r²SCAN+U+rVV10 run on CdI2-type titanium dichloride finished: Ti c-axis RMS displacement at 298 K = 0.130 Å, rms displacement of Ti perpendicular to c at 298 K = 0.106 Å, Cl c-axis RMS displacement at 298 K = 0.118 Å, rms displacement of Cl perpendicular to c at 298 K = 0.117 Å